Calculated properties

r²SCAN run on Ca2MgNi2O6 in Amm2 (remark: doubtful: the cell and its end members may not have kept one structure) finished: excess enthalpy over a mechanical mixture of I4/mmm Ca3Ni2O6 and I4/mmm Mg3Ni2O6 = 2.662 meV atom⁻¹